First-principles data

rev-vdW-DF2 with HSE06 band edges predicts that Si on the Mg site in ordered Mg₀.₅Zn₀.₅O (Pmc2₁) (ordered alloy, chemical potentials referenced to the elemental phases) (remark: not checked against measurements) has a formation energy (E_F = E_g/2) of -1.53 eV and an equilibrium charge state for a mid-gap Fermi level of 2 e.
transition-state theory on PBEsol with r2SCAN+rVV10's prefactor predicts that an isolated Co atom adsorbed on Mo(110) covered by two pseudomorphic Ag overlayers (remark: not checked against measurements; the added element's arrangement is assumed) has a site-to-site jump frequency per path along the second-easiest direction at 25 °C of 35000 s⁻¹, a site-to-site jump frequency per path along the second-easiest direction at 100 °C of 1.4e+06 s⁻¹, a site-to-site jump frequency per path along the second-easiest direction at 250 °C of 9.3e+07 s⁻¹ and a site-to-site jump frequency per path along the second-easiest direction at 400 °C of 9.5e+08 s⁻¹.